First-principles data

LAK on r²SCAN geometries run on amorphous Ga-Zn oxide (Ga:Zn = 1:5), O atom (bonded to 4 Zn; 2.75 Å from the defect) at interstitial H (charge -1; as H on metal; nearest metals Zn at 1.6 Å, Zn at 1.6 Å, Zn at 2.8 Å, Zn at 2.9 Å and Zn at 3.2 Å) (remark: such values missed their lab check; a learned potential made the glass; usually not the lowest form at this charge; includes a lasting rearrangement of the glass) finished: quadrupole coupling C_Q of ¹⁷O = -2.51 MHz
HSE06 on r²SCAN geometries run on amorphous In-Ga-Zn oxide (In:Ga:Zn = 5:1:6), O atom (bonded to 3 In and 1 Zn at 2.03 to 2.20 Å), defect-free, quenched sample 5 (remark: such values missed their lab check; a learned potential made the glass) finished: quadrupole coupling C_Q of ¹⁷O = 1.85 MHz
LAK on r²SCAN geometries run on amorphous InGaO_x (In/Ga = 1/1), O atom (bonded to 1 In and 2 Ga; 3.20 Å from the defect) at an O vacancy (charge +2; the missing O was bonded to 2 In and 1 Ga; nearest metals In at 2.3 Å, In at 2.4 Å, Ga at 3.3 Å, In at 3.4 Å and In at 3.6 Å) (remark: such values missed their lab check; a learned potential made the glass) finished: quadrupole coupling C_Q of ¹⁷O = 3.97 MHz
r2SCAN run on amorphous Ga₂O₃, O atom (bonded to 3 Ga at 1.87 to 1.90 Å), defect-free, quenched sample 7 (remark: such values missed their lab check; a learned potential made the glass) finished: quadrupole coupling C_Q of ¹⁷O = 6.50 MHz, field-gradient asymmetry η = 0.36
LAK on r²SCAN geometries run on In-Ga-Zn oxide (amorphous, 2:1:3 metal atomic ratio), O atom (bonded to 3 In and 1 Zn; 2.85 Å from the defect) at an O vacancy holding one H (charge +1; as H on metal; the missing O was bonded to 2 In and 2 Zn; nearest metals Zn at 1.8 Å, In at 2.0 Å, In at 2.5 Å, Zn at 2.7 Å and In at 3.5 Å) (remark: such values missed their lab check; a learned potential made the glass) finished: quadrupole coupling C_Q of ¹⁷O = 1.71 MHz
LAK on r²SCAN geometries run on amorphous In-Ga-Zn oxide (In:Ga:Zn = 3:1:2), O atom (bonded to 1 In, 1 Ga and 2 Zn; 3.33 Å from the defect) at interstitial H (charge +1; as a hydroxyl; nearest metals In at 2.4 Å, In at 2.4 Å, Ga at 2.4 Å, Zn at 2.6 Å and Zn at 3.2 Å) (remark: such values missed their lab check; a learned potential made the glass) finished: quadrupole coupling C_Q of ¹⁷O = -1.96 MHz
LAK on r²SCAN geometries run on amorphous InGaO_x (In/Ga = 2/1), O atom (bonded to 1 In and 2 Ga; 2.59 Å from the defect) at an O vacancy with one H 2.8 Å away (charge -1; as H on metal; the missing O was bonded to 2 In and 2 Ga; the metals nearest to the vacant site are In at 1.8 Å, Ga at 1.9 Å, In at 2.2 Å, Ga at 2.5 Å and Ga at 3.6 Å) (remark: such values missed their lab check; a learned potential made the glass; metals trap two of the electrons, and in HSE06 such forms are almost never as stable as charge +1; includes a lasting rearrangement of the glass) finished: quadrupole coupling C_Q of ¹⁷O = 4.17 MHz
HSE06 on r²SCAN geometries run on amorphous InZnO_x (In/Zn = 2/1), O atom (bonded to 3 In and 1 Zn; 3.42 Å from the defect) at interstitial H (charge +1; as a hydroxyl; nearest metals Zn at 2.5 Å, In at 2.6 Å, In at 2.7 Å, In at 3.1 Å and Zn at 3.1 Å) (remark: such values missed their lab check; a learned potential made the glass; includes a lasting rearrangement of the glass) finished: quadrupole coupling C_Q of ¹⁷O = -2.75 MHz
r2SCAN run on amorphous Ga-Zn oxide (Ga:Zn = 1:1), O atom (bonded to 2 Ga and 1 Zn; 2.74 Å from the defect) at interstitial H (charge -1; as H on metal; nearest metals Zn at 1.6 Å, Zn at 1.7 Å, Ga at 3.2 Å, Ga at 3.2 Å and Ga at 3.5 Å) (remark: such values missed their lab check; a learned potential made the glass; usually not the lowest form at this charge; includes a lasting rearrangement of the glass) finished: quadrupole coupling C_Q of ¹⁷O = 5.35 MHz, field-gradient asymmetry η = 0.50
r2SCAN run on amorphous InGaO_x (In/Ga = 1/2), O atom (bonded to 3 Ga; 3.87 Å from the defect) at interstitial H (charge +1; as a hydroxyl; nearest metals Ga at 2.4 Å, Ga at 2.5 Å, In at 2.5 Å, Ga at 2.6 Å and In at 2.8 Å) (remark: such values missed their lab check; a learned potential made the glass; the sign means little, as η is near 1) finished: quadrupole coupling C_Q of ¹⁷O = -4.02 MHz, field-gradient asymmetry η = 0.95
r2SCAN run on amorphous In-Ga-Zn oxide (In:Ga:Zn = 2:3:1), O atom (bonded to 2 Ga and 1 Zn at 1.85 to 1.98 Å), defect-free, quenched sample 4 (remark: such values missed their lab check; a learned potential made the glass) finished: quadrupole coupling C_Q of ¹⁷O = 5.73 MHz, field-gradient asymmetry η = 0.37
LAK on r²SCAN geometries run on amorphous GaZnO_x (Ga/Zn = 2/1), O atom (bonded to 2 Ga and 2 Zn; 2.71 Å from the defect) at interstitial H (charge -1; as H on metal; nearest metals Ga at 1.6 Å, Zn at 2.5 Å, Zn at 3.0 Å, Zn at 3.1 Å and Zn at 3.2 Å) (remark: such values missed their lab check; a learned potential made the glass; usually not the lowest form at this charge) finished: quadrupole coupling C_Q of ¹⁷O = 2.48 MHz
HSE06 on r²SCAN geometries run on In-Ga-Zn oxide (amorphous, 10:1:1 metal atomic ratio), O atom (bonded to 4 In; 3.55 Å from the defect) at an O vacancy (charge 0; the missing O was bonded to 3 In; nearest metals In at 2.1 Å, In at 2.2 Å, In at 2.8 Å, In at 3.6 Å and In at 3.6 Å) (remark: such values missed their lab check; a learned potential made the glass; it may ionize in a larger cell; includes a lasting rearrangement of the glass; the sign means little, as η is near 1) finished: quadrupole coupling C_Q of ¹⁷O = -0.90 MHz
r2SCAN run on In-Ga-Zn oxide (amorphous, 1:4:1 metal atomic ratio), O atom (bonded to 1 In and 2 Ga; 1.96 Å from the defect) at interstitial H (charge +1; as a hydroxyl; nearest metals Ga at 2.4 Å, Zn at 2.5 Å, Ga at 3.1 Å, Ga at 3.2 Å and Ga at 3.3 Å) (remark: such values missed their lab check; a learned potential made the glass; includes a lasting rearrangement of the glass) finished: quadrupole coupling C_Q of ¹⁷O = -3.66 MHz, field-gradient asymmetry η = 0.78
HSE06 on r²SCAN geometries run on In-Ga-Zn oxide (amorphous, 1:1:2 metal atomic ratio), O atom (bonded to 1 In, 1 Ga and 1 Zn; to 1 In, 2 Ga and 1 Zn without the defect; 3.09 Å from the defect) at an O vacancy (charge +2; the missing O was bonded to 1 In and 2 Ga; nearest metals Ga at 1.8 Å, In at 2.4 Å, Ga at 2.7 Å, Ga at 3.2 Å and In at 3.6 Å) (remark: such values missed their lab check; a learned potential made the glass) finished: quadrupole coupling C_Q of ¹⁷O = 4.34 MHz
r2SCAN run on In-Ga-Zn oxide (amorphous, 1:2:1 metal atomic ratio), O atom (bonded to 2 Ga and 2 Zn; 2.72 Å from the defect) at interstitial H (charge +1; as a hydroxyl; nearest metals Zn at 2.4 Å, Ga at 2.5 Å, In at 2.7 Å, Zn at 2.8 Å and Zn at 2.9 Å) (remark: such values missed their lab check; a learned potential made the glass) finished: quadrupole coupling C_Q of ¹⁷O = 2.29 MHz, field-gradient asymmetry η = 0.59